r2SCAN+rVV10 run on FeO(OH) (space group R3m, rhombohedral), temperature: 300 finished: four-phonon scattering fraction for heat-carrying modes at 300 K from the Boltzmann transport equation with r2SCAN = 8.4 %, MFP below which phonons contribute 50% of κ_lat at 300 K (r²SCAN, BTE) = 55.6 nm
r2SCAN+rVV10 run on MnPo (space group F-43m, cubic), temperature: 300 finished: four-phonon scattering fraction for heat-carrying modes at 300 K from the Boltzmann transport equation with r2SCAN = 51.9 %, MFP below which phonons contribute 50% of κ_lat at 300 K (r²SCAN, BTE) = 200.6 nm